First-principles data

When the Cu_Pt defect in ZrPtIn₅ (P4/mmm) (1 in 4) is calculated with PET-OMat-S (machine-learned potential), the ΔE_sub is 1.51 eV.
We ran r2SCAN+D3(BJ)-ATM on the Cs_Na defect in KNa₂VO₄ (I4̄2m) (1 in 8) and found that its ΔE_sub is 0.84 eV.
When the Ni_Au defect in Mg₄La₂PdAu (Amm2) (1 in 4) is calculated with AM05 (remark: doubtful: it includes the strain energy of another functional's geometry), the ΔE_sub is 1.10 eV.
We ran LDA on Ge substituting for S in GaS (R-3m) (1 in 14) (remark: doubtful: it includes the strain energy of another functional's geometry) and found that its ΔE_sub is 3.04 eV.
When the Hg_Al defect (next to 2 Ni and 6 Ru) in Ru₆NiAl₇ (R3̄) (1 in 14) is calculated with LAK (remark: doubtful: it includes the strain energy of another functional's geometry), the ΔE_sub is 4.36 eV.
We ran PBEsol on the P_O defect (3-fold site) in Zr₃GeO₈ (Fmm2) (1 in 16) and found that its ΔE_sub is 7.88 eV.
When Zn substituting for Nb (6-fold site) in Nb3Si2 (P4/mbm) (1 in 18) is calculated with HSE06, the ΔE_sub is 2.69 eV.
When the Cr_Al defect (next to 8 Al and 4 Ti) in HfGa2-type TiAl₂ (1 in 16) is calculated with HSE06 (remark: doubtful: it includes the strain energy of another functional's geometry), the ΔE_sub is 1.86 eV.
When the Pd_Ge defect (site 1 of 2) in ST12 Ge (1 in 48) is calculated with LDA (remark: doubtful: it includes the strain energy of another functional's geometry), the ΔE_sub is 0.75 eV.
When the Ag_Ir defect (11-fold site) in Mg₂Ta₂Ir₃ (R3̄m) (1 in 12) is calculated with r2SCAN+SOC (remark: doubtful: it includes the strain energy of another functional's geometry), the ΔE_sub is 2.68 eV.
When the Bi_In defect in inverse perovskite La₃InO (1 in 8) is calculated with r2SCAN+SOC (remark: doubtful), the ΔE_sub is -0.24 eV.
When the Ba_La defect in La₂Cu₂O₅ (P4₂/m) (1 in 8) is calculated with r2SCAN, the ΔE_sub is 3.00 eV.